DFT results

When the aqueous cleavage of the Si-O bond of Si(OH)F2-OSi(OH)3 (a cluster model of SiO2) by HF with HCl (3 further explicit waters, etchant at 1 mol/L, its parts already together, associative path) is calculated with ωB97M-V/C-PCM//B3LYP-D4 (remark: this method missed its lab check), the activation free energy at 25 °C (largest rise from the reactants or any earlier minimum) is 36.1 kJ mol⁻¹ and the log10 of the Eyring rate constant per bond (s⁻¹) at 25 °C and 1 M preassociated etchant is 6.5.